DFT results

ZnCuAl in Ama2 / PBEsol (remark: without LO-TO splitting) / highest optical phonon frequency at Γ 308 cm⁻¹
Cr2MoVN4 in P3m1 / MACE-MPA-0 (machine-learned potential) / elastic constant C44 132.2 GPa / Poisson's ratio (Hill) 0.298 / longitudinal sound velocity v_l (polycrystalline) 8.432 km s⁻¹ / transverse sound velocity v_t of the polycrystalline aggregate 4.520 km s⁻¹ / elastic-constant Debye temperature T_D 723.5 K